Computed values

Compound & Symmetry & Case & Theory & Result \\
\hline
TiAl & P4/nmm & - & DFT (PBEsol) & density of states within about 0.2 eV of the Fermi energy 0.941 states/eV per atom; average Fermi velocity 3.019 10⁵ m/s \\
orthorhombic Cu1 In1 Na1 S3 & Imm2 & - & PBEsol+D3(BJ) & density of states within about 0.2 eV of the Fermi energy 0.427 states/eV per atom \\
osbornite (titanium mononitride) & - & uniaxial strain ε = +1% along [001] & MEAM (force field) & total energy per atom referenced to zero strain 1.623 meV/atom; uniaxial tensile stress (negative in compression) 5.338 GPa \\
tetragonal Hg1 Na2 O2 & I4/mmm & applied [100]–[001] shear of +3.6% & HSE06@PBE & calculated direct band gap 3.287 eV \\